Formula; Space group; Case; Theory; Remark; Result; lab value
C; Fmmm; sheet, 4 layers; rVV10; -; "mean nearest-neighbor separation 1.426 Å; vertical distance between the top and bottom atoms 10.23 Å; average layer-to-layer distance 3.411 Å"; -
AlBN₂; Amm2; -; rVV10; -; atomic volume 11.1 Å³/atom; -
BN; P-6m2; freestanding sheet, 1 monolayer; LDA; -; ionization potential (IP) 6.09 eV; -
Na₂CuO₂ (sodium copper oxide); Immm; (010) surface plane, film 6.8 angstroms in thickness; PBE; -; work function Φ 3.13 eV; -
gamma-P₃N₅; -; (100) surface plane, film 5.2 angstroms in thickness; HSE06; -; ionization potential (IP) 6.35 eV; -
Ga2SeS; P3m1; sheet, 2 layers; r2SCAN+D3(BJ); doubtful; electron affinity χ 3.95 eV; -
Sn5Ge3Si2; R3m; -; GFN1-xTB (tight binding); -; "C44 14.71 GPa; Poisson's ratio (Voigt–Reuss–Hill average) 0.337; Vickers hardness HV from an empirical formula 2.927 GPa"; -
Cs2BrI; P4/mmm; (110) surface, 15.5 Å film; HSE06@PBE; -; ionization potential (IP) 5.80 eV; -
NbWSSe₃; P3m1; Bi_Se (site 1 of 3), on 1 of 12 sublattice sites; GFN1-xTB (tight binding); -; density of states N(E) averaged over approximately EF ± 0.4 eV 0.539 states/eV per atom; -
TiSeTe; R3m; sheet, 1 layer; MACE-MPA-0 (machine-learned potential); doubtful: it includes the strain energy of another functional's geometry; heat of formation -0.84 eV/atom; -
In₂Al₃As₄P; Imm2; -; PBEsol; -; "volumetric mass density 4.393 g/cm³; mean nearest-neighbor separation 2.461 Å; lattice constant a 4.090 Å; lattice parameter b 20.52 Å; c-axis length 5.775 Å; P–neighbour distance averaged over the 4 closest atoms 2.412 Å"; -
AlN (aluminum nitride); -; (10-10) surface plane, film 8.1 angstroms in thickness; PBEsol; -; ionization potential (IP) 5.71 eV; AlN (P63mc): ionisation energy 9.5 eV (air-exposed epitaxial film, unchanged after sputter and anneal, synchrotron ARUPS)
SnGe; F-43m; neutral Sn-on-Ge antisite, 32-atom cell, Sn-rich; PBE; -; formation enthalpy 0.14 eV; -
TaNbAsP; Imm2; neutral V_P, 36-atom host supercell; vdW-DF-cx; -; density of states N(E) averaged over approximately EF ± 0.4 eV 0.334 states/eV per atom; -
Ag2ZnSiS4; Pc; -; r2SCAN; -; atomic volume 20.8 Å³/atom; -
ilmenite MgSnO₃; -; (11-20) surface plane, film 7.9 angstroms in thickness; LDA; -; specific surface energy 1.83 J/m2; -